orthorhombic PrSi2P6 in No. 36 by r²SCAN shifted to the HSE06 gap => long-wavelength index of refraction 3.30, clamped-ion dielectric permittivity ε(∞) 10.9, real part of the complex refractive index at 589 nm 3.92, double refraction at long wavelengths 0.155, birefringence at 589 nm 0.283, direct absorption edge (α = 1 μm⁻¹) 1.78 eV
orthorhombic KIO2Cl2 in No. 63 by r²SCAN+rVV10 shifted to the HSE06 gap => long-wavelength index of refraction 1.84, clamped-ion dielectric permittivity ε(∞) 3.38, real part of the complex refractive index at 589 nm 1.90, double refraction at long wavelengths 0.449, birefringence at 589 nm 0.527, Abbe no. 19
monoclinic K2CdPdO4 in No. 10 by r²SCAN shifted to the HSE06 gap => long-wavelength index of refraction 2.24, clamped-ion dielectric permittivity ε(∞) 5.02, real part of the complex refractive index at 589 nm 2.42, double refraction at long wavelengths 0.294, birefringence at 589 nm 0.422, direct absorption edge (α = 1 μm⁻¹) 2.27 eV
orthorhombic Ba4InNbO8 in No. 65 by r²SCAN shifted to the HSE06 gap => long-wavelength index of refraction 2.01, clamped-ion dielectric permittivity ε(∞) 4.03, real part of the complex refractive index at 589 nm 2.05, double refraction at long wavelengths 0.035, birefringence at 589 nm 0.039, Abbe no. 32
Ba2YWO6 in R-3m by r²SCAN+U shifted to the HSE06 gap => long-wavelength index of refraction 2.29, clamped-ion dielectric permittivity ε(∞) 5.24, real part of the complex refractive index at 589 nm 2.03, double refraction at long wavelengths 0.083, birefringence at 589 nm 0.169, direct absorption edge (α = 1 μm⁻¹) 1.28 eV
monoclinic Cs4CmO4 in No. 12 by r²SCAN+rVV10 shifted to the HSE06 gap => long-wavelength index of refraction 2.01, clamped-ion dielectric permittivity ε(∞) 4.05, real part of the complex refractive index at 589 nm 2.06, double refraction at long wavelengths 0.300, birefringence at 589 nm 0.382, direct absorption edge (α = 1 μm⁻¹) 1.98 eV
tetragonal ordered CaTe0.2Se0.8 in No. 87 by r²SCAN+rVV10 shifted to the HSE06 gap => long-wavelength index of refraction 2.29, clamped-ion dielectric permittivity ε(∞) 5.23, real part of the complex refractive index at 589 nm 2.41, double refraction at long wavelengths 0.000, birefringence at 589 nm 0.000, Abbe no. 14
monoclinic K2SiSeS2 in No. 12 by r²SCAN+rVV10 shifted to the HSE06 gap => long-wavelength index of refraction 1.94, clamped-ion dielectric permittivity ε(∞) 3.78, real part of the complex refractive index at 589 nm 2.00, double refraction at long wavelengths 0.127, birefringence at 589 nm 0.151, Abbe no. 22
orthorhombic LiCa2InGe2 in No. 62 by r²SCAN shifted to the HSE06 gap => long-wavelength index of refraction 4.25, clamped-ion dielectric permittivity ε(∞) 18.1, real part of the complex refractive index at 589 nm 5.20, double refraction at long wavelengths 0.384, birefringence at 589 nm 0.973, direct absorption edge (α = 1 μm⁻¹) 0.74 eV
NaAg(NO2)2 in Fdd2 by r²SCAN shifted to the HSE06 gap => long-wavelength index of refraction 1.72, clamped-ion dielectric permittivity ε(∞) 2.95, real part of the complex refractive index at 589 nm 1.76, double refraction at long wavelengths 0.399, birefringence at 589 nm 0.447, Abbe no. 21
monoclinic (C10H10N2I)(PF6) in No. 12 by r²SCAN+rVV10 shifted to the HSE06 gap => long-wavelength index of refraction 1.68, clamped-ion dielectric permittivity ε(∞) 2.81, real part of the complex refractive index at 589 nm 1.72, double refraction at long wavelengths 0.390, birefringence at 589 nm 0.437, Abbe no. 25
Tl3La2NdSe6 in C2/m by r²SCAN+rVV10 shifted to the HSE06 gap => long-wavelength index of refraction 2.66, clamped-ion dielectric permittivity ε(∞) 7.08, real part of the complex refractive index at 589 nm 2.89, double refraction at long wavelengths 0.017, birefringence at 589 nm 0.021, direct absorption edge (α = 1 μm⁻¹) 2.91 eV